With rev-vdW-DF2, we obtain for a 6-atom Pd cluster on monolayer 1T-HfS2 (unreacted with the surface) (remark: the same calculation in r2SCAN+rVV10 missed its lab check; a larger cell may hold a lower, longer shape) an energy of the heaped or upright form less the flat-lying form of 0.17 eV.